DFT results

With r2SCAN+rVV10 with HSE06 band edges, we obtain for the P6₃/mmc WSe₂(0001)/P3̄m1 SrZn₂As₂(0001) heterojunction a valence band discontinuity ΔE_v (positive if higher in WSe₂) of -0.470 eV and a conduction band discontinuity ΔE_c (positive if higher in WSe₂) of -0.142 eV. Calculations on BaPbF₄ [#123] with DFT (r2SCAN) yield a shear modulus of 25 GPa and an elastic modulus (E) of 66 GPa. With r2SCAN+rVV10, we obtain for the P4₂/nmc HfO₂(100)/P6̄m2 InSe(0001) interface, lattice match 2 a separation work of 0.504 J m-2, a minimum interfacial distance of 3.00 Å and a dipole potential step across the interface of 0.323 eV. Calculations on I4/mmm SrGa4(101) on R-3m RbHoS2(10-14) with r2SCAN+rVV10 with HSE06 band edges (remark: this method failed a lab check: a barrier's change between two metals on one substrate; 4f levels left out) yield an n-SBH of 1.01 eV and a p-SBH of 2.14 eV. With r2SCAN+rVV10, we obtain for the Fm3̄m VH₂(111)/P2₁/c ZnAs₂(010) interface a minimum interfacial distance of 2.22 Å and a dipole potential step across the interface of 0.0195 eV. With DFT (r2SCAN), we obtain for BaSrPb6 [P3m1] a V/N of 33.2 A^3/atom. Calculations on the P3̄m1 ZrS₂(0001)/I4/mmm K₂HgO₂(001) interface with r2SCAN+rVV10 yield a separation work of 0.318 J m-2, a minimum interfacial distance of 3.19 Å and a dipole potential step across the interface of 2.21 eV. With r2SCAN+rVV10, we obtain for I-42d CdGeAs2(100) on Fm-3m Rb2PbCl6(111) a separation work of 0.750 J m-2, a minimum interfacial distance of 2.21 Å and a dipole potential step across the interface of -1.35 eV. Calculations on InGaP₂(001) with an YAs overlayer with r2SCAN with HSE06 band edges (remark: this method failed a lab check: a barrier's change between two contacts on one III–V crystal; this method failed a lab check: a barrier's change between two nitrides or other such compounds on Si or Ge) yield an n-SBH of 0.102 eV and a p-SBH of 1.63 eV. With r2SCAN with hybrid band edges, we obtain for amorphous Sm0.9Nb0.1O1.6 on 4H-SiC (remark: a learned potential made the glass; 4f levels left out) a valence band offset (hole barrier) of 2.42 eV. With r2SCAN+rVV10, we obtain for the P2₁/m ZrSe₃(001)/I4̄2d ZnGeP₂(110) interface a separation work of 0.337 J m-2, a minimum interfacial distance of 3.09 Å and a dipole potential step across the interface of -0.496 eV. With r2SCAN with HSE06 band edges, we obtain for YSi on InAlP2(001) (remark: this method failed a lab check: a barrier's change between two contacts on one III–V crystal; this method failed a lab check: a barrier's change between two nitrides or other such compounds on Si or Ge) an n-SBH of 0.903 eV and a p-SBH of 1.33 eV.